Task: estimate the r2SCAN+rVV10 result for a surface Ru atom (bonded to 9 Ru, and to Cl of the adsorbate; 1.2 Å below the adsorbate-free surface's top heavy atom; one of 3 alike) beside reacted InCl3 (split into In (on Ru) and 3 × Cl (on Ru)) on Ru(0001), with a quarter layer of O in hcp hollows (2×2) (coverage 0.99 per nm²) (remark: other products may be lower).
Answer: length of the shortest ruthenium–ruthenium bond 2.58 Å, maximum bond distance r_max(Ru–Ru) 2.71 Å and substrate–adsorbate bond distance d(Ru–Cl) 2.34 Å